Simulation summary

When CdMg in No. 123 is calculated with MACE-MPA-0 (machine-learned potential), the formation enthalpy is -0.09 eV per atom. Measurements on CdMg (B19, Pmma) find a formation enthalpy of -16.3 kJ/mol.
We ran LDA on CaBa3O4 in No. 65 and found that its formation enthalpy is -2.87 eV per atom.
We ran GGA-PBEsol on AlScAg2S2Te2 in No. 5 and found that its formation enthalpy is -0.66 eV per atom.
We ran MACE-MPA-0 (machine-learned potential) on MoZr4N3 in No. 194 and found that its formation enthalpy is -1.24 eV per atom.
When NbSi in No. 216 is calculated with GGA-PBEsol, the formation enthalpy is 0.98 eV per atom.
We ran MS0 on TaTiZr2S8 in No. 164 (remark: doubtful: it includes the strain energy of another functional's geometry) and found that its formation enthalpy is -1.40 eV per atom.
We ran PET-OMat-S (machine-learned potential) on Mg2CuAlTe4 in I-42m and found that its formation enthalpy is -0.59 eV per atom.
When Mg3STe2 in No. 44 is calculated with PET-OMAD-S (machine-learned potential), the formation enthalpy is -1.00 eV per atom.
We ran GGA-PBEsol on ScRhGeAl4 in No. 123 and found that its formation enthalpy is -0.60 eV per atom.
We ran PET-OMAD-S (machine-learned potential) on Sc5As4Se in No. 87 and found that its formation enthalpy is -1.52 eV per atom.
We ran OFR2 on IrMnMoGe in No. 216 (remark: doubtful) and found that its formation enthalpy is -0.21 eV per atom.
When EuGe3 in No. 194 is calculated with r²SCAN, the formation enthalpy is -0.37 eV per atom.
We ran GGA-PBEsol on La2ZnSi in P4/mmm and found that its formation enthalpy is -0.46 eV per atom.
When MgZrAu in P-62m is calculated with GGA-PBEsol, the formation enthalpy is -0.44 eV per atom.
We ran PET-OMat-S (machine-learned potential) on GaAlAg5Ca in No. 63 and found that its formation enthalpy is -0.13 eV per atom.
When SnRb2Cl4I2 in No. 139 is calculated with r²SCAN, the formation enthalpy is -1.53 eV per atom.